Simulation summary

According to harmonic transition-state theory on optB88-vdW//rev-vdW-DF2, the surface reaction SiCl$_3$N(C(CH$_3$)(NCH$_3$))(CH$_3$)(ads) → Me-amd(ads) + SiCl$_3$(ads) on NiSi(111) (Ni/Si termination) (Me-amd: N,N'-dimethylacetamidinate) (remark: the same calculation in rev-vdW-DF2 missed its lab check on barriers; a lower, chelated state may have been missed; only an estimate, as no saddle converged) has a log₁₀ of the forward rate constant k$_f$ (s⁻¹) at 200 °C of 5.9, a log₁₀ of the forward rate constant k$_f$ (s⁻¹) at 300 °C of 7.2 and a log₁₀ of the forward rate constant k$_f$ (s⁻¹) at 400 °C of 8.2.

At the r²SCAN+rVV10 level, (La, Al) co-doped Ruddlesden-Popper Sr$_3$Ti$_2$O$_7$ (1 La on Sr sites and 1 Al on Ti sites per 2 formula units) (lowest arrangement found, stress-free, space group Amm2, the ideal Ruddlesden-Popper cell's axes a ≤ b) (remark: not checked against measurements) shows an a of 3.856 Å, a unit cell parameter b of 3.856 Å, a lattice parameter c of 20.232 Å, a volume per formula unit of 150.45 Å³, an average bond angle at anions shared by neighboring octahedra of 179.0 degrees and a maximum lattice angle deviation from 90° of 0.1 degrees.

According to r²SCAN-D4//ωB97X-D3(BJ), the gas-phase ion-pair formation e⁻ + AlCl(NEt2) → AlCl⁻ + NEt2⁺ (rearranged) + e⁻ (remark: not checked against measurements) has a thermochemical threshold E$_{th}$(0 K) of 6.92 eV.

According to r²SCAN+rVV10//rev-vdW-DF2, Ta(CH$_3$)Cl on Si-terminated TaSi$_2$(10$\bar{1}$2) (remark: the same calculation in rev-vdW-DF2 missed its lab check) has a reaction energy to form it from solid tantalum and gaseous CH$_4$, HCl and H$_2$ of -1.41 eV.

At the B3LYP-D4/C-PCM level, TS2 for Ge–O bond cleavage in Ge(OH)$_3$-OGeH$_3$ (GeO$_2$ cluster model) by aqueous OH⁻ (3 further explicit waters, etchant at 1 mol/L, associative path; at this point: Ge-O breaks) shows a d(Ge–O) for the bond to the leaving group of 2.642 Å and an imag. freq. (abs. value) of 87 1/cm.

At the DD-PBE0 on HSE06 geometries level, a defect pair of interstitial O and C substituting for N in β-Si$_3$N$_4$ (charge +2, spin 1/2, on the N site with 3 Si at a mean 1.73 Å, about C1 symmetry, nucleus: Si with 3 N at 1.67 to 1.70 Å and 1 O at 1.78 Å, 2.62 Å from the atom with the most spin) (remark: the isotropic part lacks core polarization) shows a ²⁹Si isotropic hyperfine coupling constant of -31.4 MHz and an axial component b of the ²⁹Si hyperfine tensor (A∥ = a + 2b) of -2.77 MHz.

At the r²SCAN+rVV10//rev-vdW-DF2 level, the reaction W((CH3)3CN)2* → W((CH3)3CN)* + (CH3)3CN* on Si-terminated tetragonal WSi2(112) (remark: this method puts whole depositions too far uphill) shows a reaction energy with each species adsorbed separately of 0.03 eV.

At the r²SCAN+rVV10 level, epitaxial Pd strained to the in-plane lattice of Pt(100) (film thickness 1 ML) shows a work function of 5.09 eV, a minimum interatomic distance between the first monolayer and substrate Pt of 2.74 Å, an atoms-in-molecules (AIM) charge per atom of the first layer of 0.02 e, an abs(m$_s$) per atom in the topmost layer, Hirshfeld partitioning of 0.13 Bohr magnetons and an ε$_d$ − E$_F$ (top layer) of -1.90 eV.

According to r²SCAN-D4/SMD//B3LYP-D4 with no outer waters, the aqueous conversion of [MnCl(H2O)5]⁺ (octahedral, sextet) to [MnCl(H2O)4]⁺ (trigonal bipyramidal, sextet) (reaction balanced with liquid water) (remark: not checked against measurements) has a standard Gibbs energy change (ΔG°, 25 °C) of 10.5 kJ/mol.

At the DD-RSH-CAM level, Ce substituting for Zr in m-ZrO$_2$ shows a nearest-neighbour Ce–O distance, charge state -2 of 2.23 Å and a cerium displacement from the lattice site in the -2 charge state of 0.10 Å.

According to r²SCAN + transition-state theory with a kT/h prefactor, O-vacancy defect near the interface of an amorphous Al$_2$O$_3$ film on amorphous InGaZnO$_4$ (0.2 Å into the amorphous InGaZnO4 from interface 1, total charge +2, reaction: H in the O vacancy + H on a nearby anion → the vacancy + H2) (remark: one path at one site in one model; not checked against measurements) has a log10 k$_f$ (k$_f$ in s⁻¹, ZPE-corrected) at 125 °C of -3.9, a log10 k$_f$ (k$_f$ in s⁻¹, ZPE-corrected) at 400 °C of 3.2, a log10 of the ZPE-corrected reverse rate constant in s⁻¹ at 125 °C of 4.6 and a log10 of the ZPE-corrected reverse rate constant in s⁻¹ at 400 °C of 8.2.

At the r2SCAN level, a Ga atom (neighbours O at 1.82, 1.82, 1.86 and 1.88 Å; nearest metal Ga at 2.99 Å; 4.59 Å from the defect) at an O vacancy (charge +1; the missing O was bonded to 1 In, 1 Ga and 1 Zn; nearest metals Ga at 1.6 Å, In at 2.0 Å, Zn at 2.4 Å, Zn at 3.2 Å and Zn at 3.3 Å) in amorphous InGaZnO_x (In/Ga/Zn molar ratio 1/1/2) (remark: a learned potential made the glass; this form is never the stable one in HSE06) shows a s-channel spin population in the atom's projector augmented-wave sphere of 0.001 electrons, a p contribution to the atom's net spin in its projector augmented-wave (PAW) sphere of 0.001 electrons and a n$_d$↑ − n$_d$↓ in the atom's PAW sphere of 0.001 electrons.

According to r2SCAN, an extra Mo atom in amorphous Ru50Ta50 (relaxed from the largest voids, mean over sites) (remark: this method missed its lab check; a learned potential made the glass; single hops understate the barrier to diffusion) has a lowest single-hop migration barrier of 1.62 eV.

According to RPBE, a single Ru atom adsorbed on the Rh(111) surface at 1/4 ML I coverage (remark: the same calculation in r2SCAN+rVV10 missed its lab check on metal adatoms; the adatom is metastable, as it's lower once it enters or rearranges the surface; functionals disagree on its spin; the added element's arrangement is assumed) has an E$_{ad}$, free-atom reference (negative for exothermic adsorption) of -3.994 eV.

According to PBEsol (partly with r²SCAN force constants) + T-matrix and Boltzmann transport, P substituting for Be in α-BeO (q = +3, defect density 1×10²⁰ cm⁻³, without phonon-carrier scattering, orientational average) (remark: the same calculation in r2SCAN missed its lab check on dopants that give free carriers; from a small supercell, whose images affect the defect strongly; the force constants are rough) has a κ$_{lat}$ at 300 K with the defects modeled as pure mass disorder of 232 W m⁻¹ K⁻¹.

According to ωB97M-V/SMD//B3LYP-D4 with 12 explicit outer waters and a learned potential's vibrations, the aqueous conversion of [RuO(O2)(OH)2(H2O)] (trigonal bipyramidal, triplet, ligand bound by 1 O) to [RuO(O2)(OH)2(H2O)2] (octahedral, triplet, ligand bound by 1 O) (balanced by liquid water; ligand, in any protonation state: peroxide) (remark: not checked against measurements; unsure by about 10 kJ/mol; a ligand is largely a radical, so the oxidation state is only formal) has a standard Gibbs energy change (ΔG°, 25 °C) of 67.0 kJ/mol.